* monoclinic yttrium arsenate [P21/c]: r2SCAN, quasi-harmonic to first order r2SCAN-calculated average linear thermal expansivity at room temperature 6.8 ppm/°C, r²SCAN mean coefficient of linear thermal expansion (CLTE) between 300 and 1000 K 8.0 ppm/°C, average Grüneisen parameter at room temperature (r2SCAN) 0.98, (∂P/∂T)_V at room temperature (r2SCAN) 2.40 MPa/K
* orthorhombic beryllium silicate [Pmn21]: r2SCAN, quasi-harmonic to first order r2SCAN-calculated average linear thermal expansivity at room temperature 4.9 ppm/°C, r²SCAN mean coefficient of linear thermal expansion (CLTE) between 300 and 1000 K 7.5 ppm/°C, average Grüneisen parameter at room temperature (r2SCAN) 0.75, (∂P/∂T)_V at room temperature (r2SCAN) 1.94 MPa/K [measured: Be2SiO4 (phenacite, R-3): linear thermal expansion coefficient 6.4 10⁻⁶/K, Grüneisen parameter 1.02 (high-temperature limit, thermal expansion)]